We ran DFT-PBEsol on Hf3Ga [Pm-3n] and found that its heat of formation is -0.23 eV atom⁻¹.

When Sc2SeS [R3m] is calculated with DFT-r2SCAN, the volume is 19.0 Å³/atom.

We ran DFT-PBEsol on InCaSiH [P3m1, trigonal] (at the lattice parameters of CaInGeH) (remark: without LO-TO splitting) and found that its top zone-centre optical mode is 1098 cm⁻¹.

When Cu₄Ti₃ [I4/mmm, tetragonal] (under uniaxial strain of +0.5% in the [001] direction) is calculated with EAM (force field) (remark: doubtful: it relaxed to a cell whose proportions differ from the given one's by over 8%; without LO-TO splitting), the top zone-centre optical mode is 275 cm⁻¹.